Simulation summary

Calculations on α-ditantalum carbide (P-3m1) (with -1.5% equibiaxial strain applied parallel to (0001)) with DFT-PBE yield a near-Fermi-level density of states (DOS, window half-width ≈ 0.4 eV) of 0.262 states/eV per atom.
With DFT-PBE, we obtain for TiP-type ZrAs (P63/mmc) a near-Fermi-level density of states (DOS, window half-width ≈ 0.4 eV) of 0.358 states/eV per atom.